Computed values

crystal  symmetry  system  method  remark  result  expt.
orthorhombic TiHfGe2O8  Immm, no. 71  neutral oxygen-site vacancy (next to 2 Ge and 1 Ti), 36-atom supercell, referenced to the pure elements  r2SCAN  doubtful  E_form 4.60 eV  -
trigonal SnGe3(11-20) surface  P3m1, no. 156  H-passivated thin film, t = 8.3 Å  PBEsol  -  centre-to-centre vertical distance between the film's highest and lowest atoms other than hydrogen 6.410 Å; shortest distance between non-H atoms 2.449 Å  -
Nb3CN2  P-6m2  neutral N-on-C antisite, 24-atom cell  PBE  -  density of states within about 0.4 eV of the Fermi energy 0.344 states/eV per atom  -
Sb2SeTe2  -  neutral tellurium-on-selenium antisite in a sheet, calculated in a cell of 35 atoms  WC  doubtful  ionization potential 5.43 eV  -
monoclinic MoHfAs4(010) surface  Cm, no. 8  slab thickness = 10.1 Å  PET-OMAD-S (machine-learned potential)  -  surface formation energy 1.55 J/m^2  -
monoclinic SiO2  C2, no. 5  -  HSE06  -  theoretical widest gap in the density of states around E_F 7.465 eV; theoretical gap between the highest occupied and lowest unoccupied levels 7.465 eV  SiO2 (phase not stated): band gap 9.0 eV (indirect)
trigonal Cu2Mn(0001) surface  P-3m1, no. 164  slab thickness = 12.5 Å  PBE  doubtful  density of states within about 0.2 eV of the Fermi energy 1.288 states/eV per atom  -
wurtzite AlSb  P63mc  -  PBE  -  theoretical band gap E_g 0.93 eV  AlSb (zincblende, F-43m): band gap 1.6 eV (0 K)
rutile MoO2  P42/mnm, no. 136  -  revPBE  doubtful: it includes the strain energy of another functional's geometry  E_f -1.68 eV/atom  formation enthalpy -1.879 eV/atom (tetragonal, TiO2 type, 298 K)
tetragonal Zn2STe  P-4m2, no. 115  -  Stillinger-Weber (force field)  -  average volume per atom 24.2 A^3/atom  -
monoclinic ZrHfS4  C2/m, no. 12  ultrathin sheet, number of layers: 2  PBE+D3(BJ)  -  ionization potential 6.33 eV  -
rhombohedral CdPbTe2  R-3m, no. 166  substitutional antimony on the tellurium site, 1 out of 14  LDA  -  density of states within about 0.4 eV of the Fermi energy 0.239 states/eV per atom  -